Simulation summary

1. S substituting for Ti at the coincidence interface of C54 TiSi2(001) with N-terminated TiN(111), one solute in every 1.38 nm², 7:19 surface cells coincident, 4.2° twist, TiN lattice strained by -3.1% and -3.6%, axes ordered from a (shortest) to c (longest): DFT-PBEsol (remark: not checked against measurements; an idealized interface, with no sites tried inside the TiN; may depend strongly on the coverage; the solute relaxes over 1 Å off that site) E_seg at the most stable segregation site, relative to a substitutional site in bulk TiSi2 (negative if bound) -1.83 eV
2. TiN (space group #225), ordered alloy with Cr on 1 of 8 Ti sites, neutral Ti7CrN8 cell of symmetry Fm-3m, in tension along [100], other stresses relaxed: DFT (r2SCAN) (remark: the structure may change to another form before the highest stress; the magnetic moment jumps along the path) shortest interatomic distance d(Cr–N) at the highest stress for pairs that were neighbours before straining 2.05 Å, length of the longest original Cr–N bond at the stress maximum 2.76 Å, shortest interatomic distance d(Ti–N) at the highest stress for pairs that were neighbours before straining 2.05 Å, length of the longest original Ti–N bond at the stress maximum 2.53 Å
3. Ag_2/1T-SnS2 (monolayer), lowest-energy isomer identified, without surface reaction: r²SCAN+rVV10 (remark: this method missed its lab check) binding energy per atom relative to isolated adatoms (positive = bound) -0.14 eV, energy required to detach a single atom from the cluster onto the bare surface as an isolated adatom -0.29 eV, energy per atom above the bulk-metal reference 1.55 eV, average binding energy per atom of the supported cluster, free-atom reference (positive = bound) 1.62 eV
4. Ag (space group #225), Cd on Ag's site at the coherent twin boundary on (111): r²SCAN (VASP) (remark: not checked against measurements) E_seg at the site nearest the fault plane, negative for binding -0.011 eV